## Mg5RhAg (P4/mmm), Ru substituting for Rh, 1 in 4
DFT (PBEsol) results
substitution energy: 1.42 eV

## Sn4SiGe5 (Cm), substitutional bismuth impurity at the tin site (site 2 of 4), site fraction 1/12
SevenNet-l3i5 (machine-learned potential) results
substitution energy: 0.55 eV

## Ga3AlRh4Li8 (P-43m), substitutional mercury impurity at the gallium site, site fraction 1/6
AM05 results
remark: doubtful: it includes the strain energy of another functional's geometry
substitution energy: 0.94 eV

## Sn2Rh (Fm-3m), substitutional bismuth impurity at the tin site, site fraction 1/16
r2SCAN+SOC results
remark: doubtful
substitution energy: 0.61 eV

## InLiRb2F6 (Fm-3m), substitutional potassium impurity at the rubidium site, site fraction 1/8
r2SCAN+D3(BJ) results
substitution energy: 0.01 eV

## BiRhF6 (R-3), Pt substituting for Rh, 1 in 4
DFT (PBEsol) results
substitution energy: 2.01 eV

## Cu2AlBS4 (I-4), Zn substituting for Al, 1 in 4
DFT (PBEsol) results
substitution energy: 1.30 eV

## 1T-HfTe2 (P-3m1), Nb substituting for Hf, 1 in 9
HSE06+D3(BJ) results
substitution energy: 1.87 eV

## Al2InAs2Sb (P3m1), substitutional sulfur impurity at the arsenic site (site 3 of 4), site fraction 1/12
r2SCAN meta-GGA results
substitution energy: 0.41 eV

## Ta2V3Co (R-3m), Nb substituting for V, 1 in 12
rev-vdW-DF2 results
remark: doubtful: it includes the strain energy of another functional's geometry
substitution energy: 0.71 eV

## Mn3Ni2O8 (C2/m), substitutional copper impurity at the nickel site, site fraction 1/8
N12 results
remark: doubtful: it includes the strain energy of another functional's geometry
substitution energy: 0.58 eV

## Rh3RuHf4 (I4/mmm), substitutional tantalum impurity at the hafnium site, site fraction 1/16
r2SCAN meta-GGA results
substitution energy: 1.27 eV

## NiB (Cmcm), substitutional phosphorus impurity at the boron site, site fraction 1/12
r2SCAN meta-GGA results
substitution energy: 1.57 eV

## In2CuAu9 (P4/mmm), substitutional nickel impurity at the gold site (site 3 of 4), site fraction 1/18
r2SCAN meta-GGA results
substitution energy: 0.23 eV

## Cs4O5At (I4), substitutional fluorine impurity at the oxygen site (site 2 of 2), site fraction 1/15
r2SCAN meta-GGA results
substitution energy: -3.51 eV

## Ni3In7 (Im-3m), Pb substituting for In (4-fold site), 1 in 28
MACE-MPA-0 (machine-learned potential) results
substitution energy: 0.46 eV

## six-layer hexagonal RuBaO3, substitutional copper impurity at the ruthenium site (site 2 of 2), site fraction 1/6
r2SCAN meta-GGA results
remark: doubtful: the cells may be in different spin or electronic states, so their differences needn't come from the stated change
substitution energy: -0.17 eV

## Zn4Hg2SeTe5 (P3m1), substitutional antimony impurity at the zinc site (site 1 of 4), site fraction 1/12
HSE06 hybrid DFT results
remark: doubtful: it includes the strain energy of another functional's geometry
substitution energy: 3.14 eV

## Ba2PtInO6 (Fm-3m), P substituting for O, 1 in 24
SCAN+rVV10 results
remark: doubtful: it includes the strain energy of another functional's geometry
substitution energy: 5.28 eV

## SrB2F8 (C2/m), substitutional zinc impurity at the boron site, site fraction 1/8
DFT (PBEsol) results
substitution energy: 6.21 eV

## Fe4Pt4Ni5 (P-1), Ga substituting for Ni (next to 4 Fe and 8 Ni), 1 in 10
WC results
remark: doubtful: it includes the strain energy of another functional's geometry
substitution energy: -0.37 eV

## Sn4ZrS7Se3 (P3m1), substitutional iodine impurity at the selenium site (site 1 of 3), site fraction 1/9
r2SCAN+D3(BJ) results
remark: doubtful
substitution energy: 0.39 eV

## CuSrAs (P6_3/mmc), substitutional palladium impurity at the copper site, site fraction 1/8
HSE06 hybrid DFT results
remark: doubtful: it includes the strain energy of another functional's geometry
substitution energy: -0.55 eV

## InCuAgMg (F-43m), substitutional zinc impurity at the indium site, site fraction 1/8
TM results
remark: doubtful: it includes the strain energy of another functional's geometry
substitution energy: -0.06 eV

## Sc3Mg5 (Cmmm), substitutional lutetium impurity at the scandium site (14-fold site), site fraction 1/12
DFT (PBEsol) results
substitution energy: 0.07 eV

## AgRaLiAs2 (I-4m2), substitutional lead impurity at the arsenic site, site fraction 1/10
DFT (PBEsol) results
substitution energy: 0.95 eV

## Mg6IrZn (I4/mmm), Cu substituting for Zn, 1 in 9
DFT (PBEsol) results
substitution energy: -0.04 eV

## Ni2Si3 (P6_3/mmc), substitutional platinum impurity at the nickel site, site fraction 1/12
HSE06 hybrid DFT results
substitution energy: -0.43 eV

## Co4Hf3Ge4 (C2/m), substitutional titanium impurity at the hafnium site (6-fold site), site fraction 1/9
DFT (PBEsol) results
substitution energy: 0.41 eV

## Mg12RhIn3 (P4/mmm), Ga substituting for In (site 2 of 2), 1 in 6
r2SCAN meta-GGA results
substitution energy: 0.15 eV

## δ′-NbN (P63/mmc), Re substituting for Nb, 1 in 18
r2SCAN meta-GGA results
substitution energy: 3.80 eV

## CuAl2-type Fe2B, substitutional cadmium impurity at the iron site, site fraction 1/16
r2SCAN meta-GGA results
substitution energy: 2.80 eV